First-principles data

benzaldehyde adsorbed on α-cristobalite SiO2(101) with 4.9 single silanols per nm², coverage 0.61 per nm², intact by r2SCAN+rVV10 → smallest H-acceptor separation among surface-donated O-H···O hydrogen bonds 1.71 angstrom, largest adsorption-induced change in C-C bond length -0.021 angstrom, largest change in d(C–O) from the free to the adsorbed molecule 0.020 angstrom, largest change in d(C–H) from the free to the adsorbed molecule -0.013 angstrom
HCl adsorbed on the β-Si3N4(0001) surface bearing 6.0 Cl and 6.0 NH groups per nm², coverage 0.67 per nm², intact by r2SCAN+rVV10 → shortest hydrogen-to-acceptor distance, Cl-H···Cl, with the H from the adsorbate 2.53 angstrom, largest change in d(Cl–H) from the free to the adsorbed molecule 0.007 angstrom